Simulation summary

Q: What does optB88-vdW//r2SCAN+rVV10 give for the reaction BuNH2 → C4H10N* + H* (by C-H scission; BuNH2 = butylamine) on clean Ru(0001) (supercell area of 1.01 nm²) (remark: r2SCAN+rVV10 missed its lab check on barriers)?
A: The activation barrier (from the adsorbed state) is 0.72 eV and the transition-state energy (relative to the separated reactants) is -0.93 eV.

Q: What does rev-vdW-DF2 give for AlH₂(CH₃) adsorbate on the aluminum-terminated (001) face of θ-CuAl₂?
A: The shortest bond from adsorbate Al to surface Al is 2.61 Å, the shortest bond from adsorbate H to surface Al is 1.77 Å, the Al-C bond length within the adsorbate is 1.96 Å, the C-H bond length within the adsorbate is 1.10 Å and the longest Al-H bond length within the adsorbate is 1.75 Å.

Q: What does DFT-r2SCAN give for Ge at the coincidence interface of Cu(111) with Ru(0001) (one solute atom per 0.72 nm², matched at 13:12 surface cells, rotated by 16.1°, Ru strained by -2.7% and -2.7%) (remark: this method missed its lab check; an idealized interface, with no sites tried inside the Ru; the conductor would break within itself first)?
A: The Rice-Wang change in the work of separation per solute atom (negative if embrittling) (solute on the Ru fracture surface) is -0.52 eV and the change in the work of separation per area (solute on the Ru fracture surface) is -0.12 J/m².

Q: What does detailed balance with unit sticking on r2SCAN+rVV10//rev-vdW-DF2 give for SiClI₃ on the Co/Si-terminated (100) surface of CoSi (remark: the same calculation in rev-vdW-DF2 missed its lab check on binding energies; an adsorbate has partly split; the slab's lower magnetic state isn't used)?
A: The log10 of the desorption rate constant in s⁻¹ (200 °C) is -14.5, the log10 of the desorption rate constant in s⁻¹ (300 °C) is -9.0 and the log10 of the desorption rate constant in s⁻¹ (400 °C) is -5.2.

Task: estimate the ωB97M-V/SMD//B3LYP-D4 result for the Si etch reaction in which HF(aq) and H₃O⁺(aq) cleave the Si-Si bond of the model cluster Si(SiH₃)F₂-SiH₃ (3 extra explicit H2O, [preassociated etchant] = 1 M, associative mechanism) (remark: this method missed its lab check).
Answer: electronic energy of the reactant complex relative to the separated reactants -30.5 kJ/mol, electronic energy of the first transition state relative to the separated reactants (Si-F forms and H transfer) -24.8 kJ/mol, electronic energy of the intermediate relative to the separated reactants (adduct) -31.9 kJ/mol, electronic energy of the second transition state relative to the separated reactants (Si-Si breaks and H transfer) 38.0 kJ/mol and electronic energy of the product complex relative to the separated reactants -155.3 kJ/mol

Task: estimate the HSE06 on r2SCAN geometries result for a Zn atom (bonded to 4 O; 2.28 Å from the defect) at interstitial H (charge -1; as a hydroxyl; nearest metals Zn at 2.3 Å, Ga at 2.4 Å, Ga at 2.4 Å, In at 2.8 Å and In at 3.2 Å) in amorphous oxide with a metal composition of In:Ga:Zn = 1:3:2 (remark: such values missed their lab check; a learned potential made the glass; metals trap two of the electrons, and in HSE06 such forms are almost never as stable as charge +1; includes a lasting rearrangement of the glass).
Answer: quadrupole coupling C_Q of ⁶⁷Zn -27.7 MHz

Task: estimate the ωB97X-D3(BJ) result for the gas-phase reaction Hf(MeCp)2(CH3)2 + cyclo[NHSiH2NHSiH2] → Hf(cyclo[NSiH2NHSiH2])(MeCp)(CH3)2 + MeCpH (second reactant: a molecular model of a silazane ring of two Si; surface modeled: silicon nitride; MeCpH: 1-methylcyclopentadiene) (remark: a structure keeps a stray imaginary mode).
Answer: reaction entropy at 298 K and 1 bar 52.6 J/(mol K) and zero-point contribution to the reaction enthalpy -9.5 kJ/mol

Q: What does DFT (LDA) give for a 4-layer stack of BN in Ab Bc Ca Ac stacking (stacking listed bottom to top, anions in uppercase) (remark: not checked against measurements)?
A: The spacing between the facing atomic planes of layers 1 and 2 (from the bottom) is 3.228 Å, the spacing between the facing atomic planes of layers 2 and 3 (from the bottom) is 3.234 Å and the spacing between the facing atomic planes of layers 3 and 4 (from the bottom) is 3.253 Å.

Q: What does ωB97M-V/SMD//B3LYP-D4 give for the aqueous reaction H3PO4 + Ga(OH)2(NHGa(OH)2(H2O))(H2O) → P(O)(OH)2(OGa(OH)2(H2O)) + Ga(OH)2(NH2)(H2O) (undissociated molecules at 1 mol/L in pure water, no explicit solvent) (remark: checked against only a few measurements)?
A: The Gibbs energy of reaction at 25 °C is -48.5 kJ/mol and the electronic energy of reaction is -42.2 kJ/mol.

Task: estimate the PBE0-D3(BJ)/SMD//B3LYP-D4 result for the reaction Al(OH)₂(H₂O)-OAl(OH)₂(H₂O) + HO₂⁻ (aq, Al-O cleavage, anion O-O bond kept, Al₂O₃ cluster model) (explicit solvation by 3 further H2O, 1 mol dm⁻³ etchant, mechanism in which the metal first coordinates the new ligand) (remark: this method missed its lab check; in ωB97M-V/SMD it lies below a neighboring minimum, so is no barrier from that side; includes the metal's uptake of water; the metal may hold too few waters; forms with a further bridge, which can be much lower, were left out).
Answer: Gibbs energy of the first transition state relative to the separated reactants (Al-O forms, 25 °C) -20.4 kJ/mol and Gibbs energy of the second transition state relative to the separated reactants (2 H transfers, 25 °C) -30.7 kJ/mol

Task: estimate the DD-r2SCAN + one-dimensional multiphonon theory with HSE06 coupling result for a vacancy of Si next to interstitial Li in diamond cubic Si in Fd-3m (net spin 3 μB at charge 0 and 2 μB at charge -1) (remark: the spin is unsure; the carrier changes its orbital on the way; from an extrapolated curve; other routes probably dominate; such values missed their lab check badly, and real capture can be far faster).
Answer: direct multiphonon capture cross-section at 300 K (hole capture at charge -1) 5.8e-23 cm²

Q: What does RPBE//r2SCAN+rVV10 give for the reaction O-AlMe(OiPr)* + NH2 → O-Al(OiPr)(CH2)* + NH3 (hydrogen abstraction by a radical; following O-H* + AlMe2(OiPr) → O-AlMe(OiPr)* + CH4; the grafted Al is bonded to one O and one OH of the surface) on α-cristobalite SiO₂(101) surface with 4.9 single silanol groups/nm² (simulation cell of area 1.63 nm²) (remark: not checked against measurements; no other adsorption site was searched)?
A: The adsorption energy before reaction (negative if bound) is 0.00 eV.

Q: What does DFT-PBEsol give for a step kink (step edge ∥ [11̄1]) on the (110) surface of molybdenum (Mo) in Im3̄m (Mo atom with coordination number 11 (cutoff 3.25 Å) on the unreconstructed (11 7 2̄) vicinal surface, kink spacing 7.2 Å, terrace width 8.6 Å)?
A: The outward displacement from the bulk site (normal to the vicinal surface) is -0.02 Å, the mean change in its bond lengths from the bulk is -0.6 % and the centre of its occupied d states (relative to the Fermi level) is -2.29 eV.

Task: estimate the r2SCAN + Boltzmann transport result for α-ThSi2-type lanthanum disilicide (remark: this method missed its lab check).
Answer: phonon-limited resistivity at 295 K (along a) 22.3 μΩ cm, phonon-limited resistivity at 295 K (along c) 23.8 μΩ cm and phonon-limited resistivity at 295 K (averaged over directions) 22.8 μΩ cm

Q: What does DFT-r2SCAN give for tetragonal (P42/nmc) ZrO2 with La on 6.25% of the cation sites and compensating vacancies on 1.56% of the O sites (clamped to the polar phase's (111) plane at -1% biaxial strain, in its own lowest orientation, one quasi-random Zr30La2O63 cell) (remark: the same calculation in r2SCAN+rVV10 missed its lab check; the tetragonal cell is distorted, and is tetragonal only on average; functionals disagree widely)?
A: The mean static permittivity (at fixed strain) is 54.5, the static permittivity normal to the film (at fixed strain, with its fourfold axis at about 55° to the film's normal) is 65.4, the lowest principal static permittivity (at fixed strain) is 21.4, the middle principal static permittivity (at fixed strain) is 56.8 and the highest principal static permittivity (at fixed strain) is 85.2.

Q: What does r2SCAN ΔSCF give for an In atom (with a share of the trapped electrons; neighbours O at 2.07, 2.12 and 2.23 Å; nearest metal Ga at 2.67 Å; 1.41 Å from the defect) at an O vacancy (charge 0; the missing O was bonded to 1 In, 1 Ga and 1 Zn; nearest metals In at 1.4 Å, Ga at 1.4 Å, Zn at 2.6 Å, Zn at 3.4 Å and Zn at 3.5 Å) in low-density amorphous InGaZnO₄ (5.24 g/cm³) (remark: not checked against measurements; a learned potential made the glass)?
A: The core-level In 3d binding-energy shift (relative to its element's mean in the defect-free film) is 0.06 eV.